Simulation summary

Task: estimate the HSE06 on r²SCAN geometries result for interstitial tantalum atom at a 90° Shockley partial dislocation in silicon (Fd3̄m) (Burgers vector 1/6⟨112⟩, line along ⟨110⟩, glide plane (111), core structure: glide set, with the double-period reconstruction, one defect per 15.4 Å of line) (remark: not checked against measurements).
Answer: 0/-1 charge-state transition energy in the bulk crystal, away from the dislocation, referenced to the bulk valence band edge 0.98 eV

Q: What does r²SCAN on r²SCAN+rVV10 geometries give for a self-standing TiO₂(100) film of 5 cationic layers derived from the bulk brookite structure (indexed on a 9.2 × 5.4 × 5.1 Å cell, bare) (remark: not checked against measurements; these methods wrongly put other TiO2 phases below rutile)?
A: The ΔE vs. bulk rutile (P42/mnm) is 380.0 meV per cation and the bulk energy of the corresponding polymorph with respect to rutile (P42/mnm) is -28.7 meV per cation.

Task: estimate the r²SCAN+rVV10 result for a free-standing (001) film of 16 cation layers cut from rutile (P42/mnm) SnO2 (bare) (remark: not checked against measurements).
Answer: average metal–oxygen bond distance for surface O bonded to 2 cations 2.04 Å and average net atomic charge (Bader) of surface oxygen with 2 cation neighbors -1.17 e

Q: What does scalar-relativistic r²SCAN give for an isolated pair of neutral Li and S atoms (lowest electronic state found, positive if the S end is positive)?
A: The μ(R = 0.25 Å) is -0.95 D, the μ(R = 0.3 Å) is -0.53 D, the μ(R = 0.35 Å) is -0.29 D, the μ(R = 0.4 Å) is -0.11 D, the μ(R = 0.45 Å) is 0.06 D and the μ(R = 0.5 Å) is 0.21 D.

Q: What does CCSD(T)//ωB97X-D3(BJ) give for dissociative electron capture by Cu(NH₂) to form Cu + NH₂⁻ in the gas phase (remark: not checked against measurements)?
A: The reaction threshold energy from thermochemistry at 0 K is 1.93 eV.

Task: estimate the HSE06 on r²SCAN geometries result for an O atom (neighbours Zn at 1.96 Å (which has 4 O), Zn at 1.97 Å (4 O), In at 2.21 Å (6 O), Zn at 2.27 Å (5 O); 2.59 Å from the defect) at interstitial H (charge -1; as H on metal; nearest metals Ga at 1.6 Å, Zn at 2.1 Å, In at 3.1 Å, Zn at 3.2 Å and In at 3.3 Å) in amorphous In-Ga-Zn oxide (In:Ga:Zn = 3:1:2) (remark: such values missed their lab check; a learned potential made the glass; usually not the lowest form at this charge; includes a lasting rearrangement of the glass).
Answer: ¹⁷O NMR quadrupolar coupling parameter C_Q -2.82 MHz and quadrupole asymmetry parameter η 0.81

Q: What does ωB97M-V/C-PCM//B3LYP-D4 give for the aqueous oxidation of the Ge-H bond of GeH(GeH3)2-H (a cluster model of germanium) by peracetic acid with HF (3 further explicit waters, etchant at 1 mol/L, its parts already together, one-step oxidation) (remark: this method missed its lab check; probably too high, as this functional overestimates saddles with a long O-O bond)?
A: The Gibbs energy at 25 °C of the activated complex (forming Ge···O and H···O, breaking Ge···H and O···O) minus that of the isolated reactants is 145.6 kJ/mol.

Q: What does PBEsol + Landauer transport give for P at the Σ13 (510)[001] symmetric tilt grain boundary in bcc Mo (interstitial, 1.32 solute atoms per nm²) (remark: the same calculation in r2SCAN missed its lab check on pure metals' clean boundaries; the functionals differ widely on the added resistance; may not be converged)?
A: The ΔγGB (specific resistance change from the clean GB) is 0.040 fΩ m², the specific resistance (resistance × area) is 0.600 fΩ m², the mean electron reflection probability is 43.3 % and the Landauer conductance per unit area is 0.7213 ×10¹⁵ S/m².

Q: What does RPBE//rev-vdW-DF2 give for CH3CH2CH2CH adsorbed on Si-terminated tetragonal WSi2(112) (remark: the same calculation in rev-vdW-DF2 missed its lab check)?
A: The ΔE_form (ref. CH₄(g) and H₂(g)) is 3.40 eV.

Q: What does HSE06 (partly with r²SCAN force constants) + T-matrix and Boltzmann transport give for B_In in zinc blende indium phosphide (neutral, 1e20 defects/cm³, 300 K, relaxation-time approximation) (remark: the same calculation in r2SCAN missed its lab check)?
A: The frequency up to which the spectral thermal conductivity integrates to 50% of κ_lat is 1.2 THz and the Λph at 50% cumulative κph is 540 nm.

Task: estimate the r²SCAN+rVV10 result for the etch step HBr(g) → Br (on 1 Ir) + H (on 1 O) (HBr splitting its H-Br bond, starting over Ir and O) on Ir(111), with a quarter layer of O in fcc hollows (2×2) (1.02 nm² cell) (remark: not checked against measurements).
Answer: reactant adsorption energy before reaction (negative means binding) -0.76 eV and product energy with respect to the separated reactants -1.45 eV

Q: What does binary-encounter-Bethe (BEB) theory on Hartree-Fock orbitals with an ωB97M-V threshold give for gaseous ClF3 (name: chlorine trifluoride) (remark: not checked against measurements)?
A: The electron-impact TICS at 200 eV is 5.17 Å², the electron-impact TICS at 500 eV is 3.43 Å² and the electron-impact TICS at 1000 eV is 2.19 Å².

Task: estimate the DFT-r2SCAN result for substitutional Fe on the Ga site near the a-SiO₂/a-InGaZnO₄ interface, model 2 (4.1 Å into the amorphous InGaZnO4 from interface 1) (remark: one site in one model; shallow levels aren't counted).
Answer: most stable defect charge state with the Fermi energy at the amorphous InGaZnO₄ valence-band edge 1 e and equilibrium charge state at EF = EC in a-InGaZnO₄ 0.00 e

Task: estimate the DFT-r2SCAN result for Zn_Al in wurtzite aluminum nitride (P6₃mc) (net spin 2 μB at charge +1 and 1 μB at charge 0) (remark: one charge would lose its carrier to a band; from an extrapolated curve; such barriers missed their lab check, and real ones can be far lower).
Answer: hole capture barrier from Marcus theory (initial charge state 0) 0.17 eV

Q: What does r²SCAN + a Boltzmann size-effect model give for Ti2SnC MAX phase (P63/mmc) ((10-11) top surface, current in that plane and perpendicular to [-12-10], single crystal with fully diffuse surfaces) (remark: not checked against measurements; its bulk resistivity comes from a calculation that missed its lab check)?
A: The electrical resistivity as a 5 nm thin film at 295 K is 48.8 μΩ·cm, the electrical resistivity as a 10 nm thin film at 295 K is 37.7 μΩ·cm and the electrical resistivity as a 20 nm thin film at 295 K is 32.1 μΩ·cm.

Q: What does HSE06-D3(BJ)//r²SCAN+rVV10 give for the reaction Mg* + 2 Cl* + C2H6(g) → Mg vacancy + MgCl(C2H5)(g) + HCl(g) at a top Mg atom (originally bonded to 5 Cl) on MgCl₂(101̄4) slab (1.56 nm² cell) (remark: r2SCAN+rVV10 missed its lab check on which materials etch)?
A: The total reaction energy per atom removed is 5.81 eV.

Task: estimate the r²SCAN+rVV10 result for the reaction MoO2Cl2 → MoO2Cl* + Cl* on bare tetragonal W2N(001), of the β-Mo2N type (1.46 nm² cell) (remark: not checked against measurements; the product is barely a minimum; the slab has a lower form).
Answer: E(adsorbed products) − E(separated reactants) -6.52 eV

Q: What does transition-state theory on rev-vdW-DF2//r²SCAN+rVV10 give for the reaction O-H* + HfCp2Cl2 → O-Hf(C5H5)2Cl* + HCl (HfCp2Cl2 = dichlorobis(cyclopentadienyl)hafnium) at a full inhibitor layer of bis(dimethylamino)dimethylsilane (bound by SiMe2(NMe2)2 + H* → SiC4H12N* + C2H7N; 1.7 per nm²), less one molecule per cell, on amorphous HfO₂ with 6.7 OH/nm² (1.19 nm² cell, gas at 10 Pa) (remark: not checked against measurements; from a constrained structure, not a true saddle; one patch of a glass that a learned potential made; with estimated vibrations)?
A: The log₁₀ of the net reaction rate per surface site (s⁻¹) at 150 °C, side reactions ignored is -4.5, the log₁₀ of the net reaction rate per surface site (s⁻¹) at 250 °C, side reactions ignored is -3.7 and the log₁₀ of the net reaction rate per surface site (s⁻¹) at 350 °C, side reactions ignored is -3.1.

Q: What does LAK on r²SCAN geometries give for an O atom (neighbours Ga at 1.86 Å (which has 3 O), Zn at 1.95 Å (4 O), Zn at 2.09 Å (5 O), In at 2.27 Å (6 O); 3.51 Å from the defect) at an O vacancy holding one H (charge 0; as H on metal; the missing O was bonded to 1 In, 1 Ga and 1 Zn; nearest metals Ga at 2.0 Å, In at 2.0 Å, Zn at 2.1 Å, Zn at 2.8 Å and Ga at 3.0 Å) in amorphous InGaZnO₄ generated with a cooling rate of 3 K/ps (remark: a learned potential made the glass; it may ionize in a larger cell; this form is never the stable one in HSE06)?
A: The integrated s spin density within the atom's PAW sphere is 0.005 electrons and the on-site p spin magnetisation within the PAW radius is 0.039 electrons.

Q: What does DFT-r2SCAN give for an added carbon atom in amorphous Ta₄N₅ (in one cell, at the highest saddle of the easiest endless path, with nearby atoms N 1.44, Ta 2.03, Ta 2.16, Ta 2.26, Ta 2.44 Å away, without zero-point energy) (remark: not checked against measurements; for H in metallic glasses such barriers are mostly above the measured ones; a learned potential made the glass)?
A: The activation energy of permeation (per atom, from diamond) is 3.15 eV.

Task: estimate the r²SCAN+rVV10 result for single Pt atom on free-standing monolayer 1H-MoSe₂ with a single Mo vacancy (where it lands) (remark: this method missed its lab check).
Answer: vertical distance from the sheet midplane 0.24 Å

Q: What does DFT-HSE06 give for Mn_Si in 4H-silicon carbide (P6₃mc) (on the 2a site with 4 C neighbours at a mean 1.88 Å)?
A: The nearest-neighbor Mn-C distance (charge state +1) is 1.91 Å, the off-center distance of the Mn dopant, charge state +1 is 0.02 Å, the nearest-neighbor Mn-C distance (charge state 0) is 1.96 Å, the off-center distance of the Mn dopant, charge state 0 is 0.05 Å, the nearest-neighbor Mn-C distance (charge state -1) is 2.00 Å and the off-center distance of the Mn dopant, charge state -1 is 0.04 Å.

Task: estimate the rev-vdW-DF2 result for Ta(CH₃O) on Si-terminated TaSi₂(101̄2).
Answer: Bader charge on the adsorbate (net) 0.76 e, work function shift on adsorption at 1 adsorbate per 1.53 nm² -0.61 eV and highest unscaled harmonic adsorbate frequency ω_max 3000 cm-1

Task: estimate the DFT-HSE06 result for Vac_Ga in beta-gallium(III) oxide (C2/m) (charge 0, spin 1/2, on the Ga site with 4 O at a mean 1.84 Å, about C1 symmetry, nucleus: O with 1 O at 1.31 Å and 1 Ga at 1.99 Å, 1.31 Å from the atom with the most spin) (remark: this charge is never the stable one).
Answer: ¹⁷O A-tensor eigenvalue of smallest magnitude 26.6 MHz, intermediate-magnitude principal value of the ¹⁷O hyperfine tensor 31.8 MHz, ¹⁷O A-tensor eigenvalue of largest magnitude -173 MHz and core correction A1c to the ¹⁷O Fermi-contact hyperfine coupling 55.2 MHz

Q: What does DFT-HSE06 give for a C_Si-O_N pair in β-silicon nitride (in its lowest form at each charge) (remark: the supercell may bias an open shell's anisotropy; not checked against measurements)?
A: The rate of change of formation energy with (001) in-plane biaxial tensile strain at charge 0 is 15 meV/%, the rate of change of the formation energy with uniaxial-stress tensile strain along [100], q = 0, lowest value over orientations is -74 meV/% and the dE_f/dε for uniaxial stress ∥ [100] (ε > 0 in tension, q = 0, max. over orientations) is 115 meV/%.

Q: What does DD-r²SCAN give for a vacancy of Ge in diamond-cubic Ge (Fd-3m) (net spin 1 μB at charge -3 and 0 μB at charge -4) (remark: one charge would lose its carrier to a band; such barriers missed their lab check, and real ones can be far lower)?
A: The classical thermal barrier for electron capture from the 1D configuration-coordinate model, starting charge state -3 is 0.03 eV, the Marcus barrier for electron capture in charge state -3 is 0.03 eV and the hole capture barrier from Marcus theory (initial charge state -4) is 1.91 eV.

Task: estimate the r²SCAN+rVV10 result for wurtzite GaN with Mg on 16.7% of the cation sites and Si on 16.7% of the cation sites ((0001) film at 0% biaxial strain, one quasi-random Ga32Mg8Si8N48 cell).
Answer: mean net Bader charge of Ga 1.66 e, mean net Bader charge of Mg 1.70 e, mean net Bader charge of Si 3.14 e and mean net Bader charge of N -1.91 e

Q: What does HSE06 on r²SCAN geometries give for an O atom (bonded to 1 In and 4 Zn; 3.07 Å from the defect) at an O vacancy (charge +2; the missing O was bonded to 3 In and 1 Zn; nearest metals Zn at 1.7 Å, In at 2.6 Å, In at 2.7 Å, In at 2.8 Å and Zn at 3.2 Å) in non-crystalline In-Zn oxide of metal composition In:Zn = 1:3 (remark: such values missed their lab check; a learned potential made the glass; includes a lasting rearrangement of the glass)?
A: The ¹⁷O NMR quadrupolar coupling parameter C_Q is 1.62 MHz.

Q: What does DFT-PBEsol give for diffusion of the Sc vacancy along the coincidence interface of Al3Sc(111) with Si-terminated 3C-SiC(111) (matched at 4:13 surface cells, rotated by 13.9°, SiC strained by 4.1% and 4.1%) (remark: the same calculation in r2SCAN missed its lab check; an idealized interface)?
A: The defect segregation energy with respect to bulk Al₃Sc (negative = bound) is -0.41 eV.

Task: estimate the DFT-PBEsol result for SrTiO₃ (perovskite) with vacancy concentrations of 1/8 V_Ti and 2/8 V_O per formula unit (lowest arrangement found, stress-free, space group P1, pseudocubic axes a ≤ b ≤ c, single domain at 0 K and fixed strain) (remark: the same calculation in r2SCAN+rVV10 missed its lab check; the cell is polar, so this may be a frozen ferroelectric's response; omits the quantum motion that keeps real SrTiO3 non-polar).
Answer: εr along a between E = −1 and +1 MV/cm 108, ΔPa at E = 1 MV/cm (stiffer polarity) 9.13 μC/cm², energy-storage density W at E = 1 MV/cm (E ∥ a, stiffer sense) 4.10 J/cm³, change in a-axis polarization from 0 to 1 MV/cm for the field polarity with the larger response 9.77 μC/cm² and energy-storage density W at E = 1 MV/cm (E ∥ a, softer sense) 4.52 J/cm³

Q: What does optB88-vdW on rev-vdW-DF2 geometries give for an ordered monolayer of the phosphonic acid C8H19O3P (R-PO(OH)2 → RPO3* + H2, R = octyl) on pristine W(110) (4.04 molecules per nm², 2 per cell) (remark: not checked against measurements; noisy by about 0.05 eV)?
A: The work function of the surface without the monolayer is 5.07 eV.

Q: What does DFT-PBEsol give for ruthenium (P6₃/mmc) (under a constant hydrostatic pressure of 4 GPa, in tension along [0001], other stresses relaxed, stress and strain counted from the hydrostatic state) (remark: past the first instability in r2SCAN)?
A: The Cauchy stress at 10% tensile strain is 47.4 GPa, the Cauchy stress at 12.5% tensile strain is 53.7 GPa, the Cauchy stress at 15% tensile strain is 57.0 GPa, the Cauchy stress at 17.5% tensile strain is 57.8 GPa, the Cauchy stress at 20% tensile strain is 57.6 GPa and the Cauchy stress at 22.5% tensile strain is 56.9 GPa.